Crystal & Space group & System & Method & Remark & Result & experiment \\
\hline
BaP$_2$O$_4$H$_4$ & No. 68 & - & G0W0+BSE & - & electron–hole binding energy of the lowest direct excitonic state 1.329 eV; lowest dipole-allowed exciton energy 6.449 eV; refractive index at 589 nm including excitonic effects 1.722 & - \\
Al4SiO8 & C2/m & -3.6% biaxial strain in the (001) plane, other dimensions held & HSE06+BSE & - & electron–hole binding energy of the lowest direct excitonic state 0.706 eV; refractive index at 589 nm including excitonic effects 1.727 & unstrained Al4SiO8 (2:1 mullite, Pbam): refractive index 1.66 (approximate average index) \\
germane & No. 15 & - & G0W0+BSE & - & electron–hole binding energy of the lowest direct excitonic state 0.581 eV; refractive index at 589 nm including excitonic effects 2.189 & - \\
body-centered cubic argon & - & at 6 GPa & HSE06+BSE & - & electron–hole binding energy of the lowest direct excitonic state 1.433 eV; lowest dipole-allowed exciton energy 9.609 eV; refractive index at 589 nm including excitonic effects 1.584 & Ar (fcc, Fm-3m) at ambient pressure: exciton binding energy 2.36 eV (Wannier series Rydberg from n>1 states; n=1 exciton deviates, exciton series spectra); Ar (solid, Fm-3m) at ambient pressure: refractive index 1.291 (at 589 nm, 20 K) \\
Cl & P21/c & - & G0W0+BSE & - & electron–hole binding energy of the lowest direct excitonic state 2.075 eV; lowest dipole-allowed exciton energy 4.196 eV & - \\
K4WO5 & I4 & +2% biaxial strain in the (110) plane, other dimensions held & HSE06+BSE & - & electron–hole binding energy of the lowest direct excitonic state 1.549 eV; lowest dipole-allowed exciton energy 3.563 eV; refractive index at 589 nm including excitonic effects 1.821 & - \\
Rb4O8ICl3 & Imm2 & +2% uniaxial strain along [010] & HSE06+BSE & - & electron–hole binding energy of the lowest direct excitonic state 2.122 eV & - \\
C$_6$Br$_8$O$_4$ & No. 2 & at 3 GPa & HSE06+BSE & - & electron–hole binding energy of the lowest direct excitonic state 1.571 eV; lowest dipole-allowed exciton energy 2.326 eV & - \\
ZnAg2C2O6 & P-3 & - & HSE06+BSE & - & electron–hole binding energy of the lowest direct excitonic state 1.029 eV; lowest dipole-allowed exciton energy 3.199 eV; refractive index at 589 nm including excitonic effects 1.899 & - \\
lutetium pyrosilicate & No. 12 & at 1.5 GPa & HSE06+BSE & doubtful & electron–hole binding energy of the lowest direct excitonic state 1.058 eV; lowest dipole-allowed exciton energy 5.487 eV; refractive index at 589 nm including excitonic effects 1.845 & Lu2Si2O7 (C2/m): refractive index 1.74 (Ce-doped) \\
Ge$_2$H$_6$O$_2$S & No. 63 & uniaxially strained by -1.5% along [010] & G0W0+BSE & - & electron–hole binding energy of the lowest direct excitonic state 1.153 eV; lowest dipole-allowed exciton energy 4.596 eV; refractive index at 589 nm including excitonic effects 1.779 & - \\
Sc$_2$Si$_4$O$_{11}$ & No. 2 & uniaxially strained by +1.6% along [100] & G0W0+BSE & - & electron–hole binding energy of the lowest direct excitonic state 1.748 eV; lowest dipole-allowed exciton energy 6.347 eV; refractive index at 589 nm including excitonic effects 1.620 & - \\
AgSnGaF$_6$ & No. 143 & - & HSE06+BSE & - & electron–hole binding energy of the lowest direct excitonic state 2.242 eV; refractive index at 589 nm including excitonic effects 1.921 & - \\
selenium dioxide & No. 19 & +1.2% [100]/[001] shear strain & HSE06+BSE & - & electron–hole binding energy of the lowest direct excitonic state 1.071 eV; lowest dipole-allowed exciton energy 3.867 eV; refractive index at 589 nm including excitonic effects 2.177 & unstrained SeO2 (P42/mbc): refractive index 1.76 (at 589 nm) \\
C$_{10}$HgMn$_2$O$_{10}$ & No. 2 & - & HSE06+BSE & - & electron–hole binding energy of the lowest direct excitonic state 1.134 eV; lowest dipole-allowed exciton energy 3.025 eV; refractive index at 589 nm including excitonic effects 2.237 & - \\
C$_2$H$_9$N$_4$O$_4$As & No. 9 & at 1 GPa & HSE06+BSE & - & electron–hole binding energy of the lowest direct excitonic state 2.413 eV; lowest dipole-allowed exciton energy 4.931 eV; refractive index at 589 nm including excitonic effects 1.787 & - \\
HgCl2 & Pnma & - & G0W0+BSE & - & electron–hole binding energy of the lowest direct excitonic state 1.041 eV; refractive index at 589 nm including excitonic effects 1.894 & refractive index 1.859 (at 589 nm, 298 K) \\
BaMnCO$_3$F$_2$ & No. 176 & ferromagnetically ordered & HSE06+BSE & - & electron–hole binding energy of the lowest direct excitonic state 1.768 eV; refractive index at 589 nm including excitonic effects 1.666 & - \\
cubic perovskite TlCaF$_3$ & - & - & HSE06+BSE & - & electron–hole binding energy of the lowest direct excitonic state 0.902 eV; lowest dipole-allowed exciton energy 4.913 eV; onset of the high-absorption region (α ≥ 10/μm) 4.691 eV; reflectance R at λ = 589 nm 8.796 %; n(589 nm) 1.843 & - \\
SrTa2O6 & P-31m & - & HSE06+BSE & - & electron–hole binding energy of the lowest direct excitonic state 1.121 eV; lowest dipole-allowed exciton energy 4.958 eV; refractive index at 589 nm including excitonic effects 2.093 & - \\
BeMnS$_2$ & No. 122 & at 4.5 GPa & HSE06+BSE & - & electron–hole binding energy of the lowest direct excitonic state 0.403 eV; lowest dipole-allowed exciton energy 3.435 eV; onset of the high-absorption region (α ≥ 10/μm) 3.318 eV; reflectance R at λ = 589 nm 18.66 %; n(589 nm) 2.521 & - \\
krypton & No. 225 & - & HSE06+BSE & doubtful: the result may owe much to the strain of another method's geometry & electron–hole binding energy of the lowest direct excitonic state 2.023 eV; lowest dipole-allowed exciton energy 6.624 eV; refractive index at 589 nm including excitonic effects 1.474 & Kr (fcc, Fm-3m): exciton binding energy 1.53 eV (Wannier series Rydberg from n>1 states; n=1 exciton deviates, exciton series spectra); Kr (solid, Fm-3m): refractive index 1.367 (at 589 nm, 67 K) \\
CClN & No. 59 & at 3 GPa & HSE06+BSE & - & electron–hole binding energy of the lowest direct excitonic state 2.918 eV; lowest dipole-allowed exciton energy 5.256 eV; refractive index at 589 nm including excitonic effects 1.831 & - \\
scheelite-type yttrium orthovanadate & No. 88 & uniaxially strained by -1.5% along [001] & HSE06+BSE & - & electron–hole binding energy of the lowest direct excitonic state 1.019 eV; lowest dipole-allowed exciton energy 3.802 eV; refractive index at 589 nm including excitonic effects 2.265 & unstrained YVO4 (I41/amd): refractive index 1.97 (at 800 nm) \\